[HSE06] Ti5Nb3C4 [Cm], neutral Nb vacancy (site 2 of 2), 24-atom cell, from the pure elements (remark: doubtful: it includes the strain energy of another functional's geometry): ΔEf = 4.15 eV
[PET-OMat-S (machine-learned potential)] In7P2Sb5 [Cm], neutral In vacancy defect (site 7 of 7), 42-atom cell, from the pure elements: ΔEf = 2.40 eV
[LDA] CdGa4O7 [C2/c], neutral Ga vacancy defect (site 2 of 2), 24-atom cell, from the pure elements (remark: doubtful: it includes the strain energy of another functional's geometry): ΔEf = 10.56 eV
[MACE-MPA-0 (machine-learned potential)] Y2PtNi3Si4 [P-4m2], neutral Pt-on-Si antisite (site 1 of 3), 30-atom cell, from the pure elements: ΔEf = 0.52 eV
[LDA] Mo4Cr [I4/m], neutral Mo vacancy defect, 25-atom cell, Mo-rich (remark: doubtful: it includes the strain energy of another functional's geometry): ΔEf = 3.33 eV
[PBEsol] W5Mo3 [Pmm2], neutral O interstitial, 32-atom cell, W-rich (remark: doubtful: the cell isn't fully relaxed): ΔEf = 0.01 eV
[PBEsol+D3(BJ)] Cu3SiTe4 [I-42m], neutral Te vacancy defect, 32-atom cell, from the pure elements (remark: doubtful: it includes the strain energy of another functional's geometry): ΔEf = 2.64 eV
[AM05] CoAl4 [I4/mmm], neutral C interstitial, 25-atom cell, Co-rich (remark: doubtful: it includes the strain energy of another functional's geometry): ΔEf = 1.13 eV
[PBEsol] Cd2Zn2S3Se [P3m1], neutral Cd antisite on the Zn site (next to 4 S), 32-atom cell, from the pure elements: ΔEf = 0.24 eV
[PBEsol] tungsten diphosphide [C2/m], neutral W self-interstitial, 36-atom cell, P-rich: ΔEf = 5.48 eV
[PBEsol] ordered Si1.5Ge0.5C [C222], neutral Ge antisite on the Si site (next to 3 C and 1 Ge), 24-atom cell, from the pure elements: ΔEf = 0.75 eV
[PET-OMat-S (machine-learned potential)] Ba5Sr4Ca4 [P-1], neutral Ca vacancy defect (site 1 of 2), 26-atom cell, from the pure elements: ΔEf = 0.71 eV
[LDA] Pb3SnSe4 [P-1], neutral Sn-on-Se antisite (next to 5 Pb and 1 Sn), 32-atom cell, from the pure elements (remark: doubtful: it includes the strain energy of another functional's geometry): ΔEf = 2.05 eV
[rev-vdW-DF2] Ca3Pd7Ag2 [C2/m], neutral Pd antisite on the Ca site (16-fold site), 36-atom cell, from the pure elements (remark: doubtful: it includes the strain energy of another functional's geometry): ΔEf = 2.35 eV
[LDA] ordered Sn0.4375Ge0.125Si0.4375 [P2], neutral Sn vacancy defect (site 1 of 5), 32-atom cell, from the pure elements (remark: doubtful: a label or description may not fit the structure that was computed): ΔEf = 2.04 eV
[SOGGA] Hf3PtSe8 [C2/m], neutral Hf vacancy defect (site 1 of 2), 36-atom cell, from the pure elements (remark: doubtful: it includes the strain energy of another functional's geometry): ΔEf = 5.97 eV
[r2SCAN+D3(BJ)-ATM] Mg5Ag6Al [C2/m], neutral Mg antisite on the Ag site (next to 6 Ag, 2 Al and 6 Mg), 24-atom cell, from the pure elements: ΔEf = 0.45 eV
[PBEsol] CaLa2Zn [P4/mmm], neutral La self-interstitial, 32-atom cell, from the pure elements (remark: doubtful): ΔEf = 1.53 eV
[HSE06] KCu2TaSe4 [Pm], neutral O in an interstitial position, 32-atom cell, from the pure elements (remark: doubtful: it includes the strain energy of another functional's geometry): ΔEf = -0.92 eV
[SevenNet-l3i5 (machine-learned potential)] BaPtBiO6 [P312], neutral Bi self-interstitial, 27-atom cell, from the pure elements: ΔEf = -1.79 eV
[r2SCAN] Au10Zn2Bi [P-1], neutral Au vacancy defect (14-fold site), 26-atom cell, from the pure elements: ΔEf = 0.29 eV
[HSE06] LaIrRhSb2 [P4/nmm], neutral Sb vacancy defect (5-fold site), 30-atom cell, from the pure elements (remark: doubtful: it includes the strain energy of another functional's geometry): ΔEf = 4.69 eV
[PBEsol] Sr2IrCoSi2 [P-4m2], neutral Si vacancy defect, 24-atom cell, from the pure elements: ΔEf = 3.33 eV
[PBEsol] Ti3TaAl4 [C2/m], neutral Ti-on-Al antisite (site 2 of 2), 32-atom cell, from the pure elements: ΔEf = 0.72 eV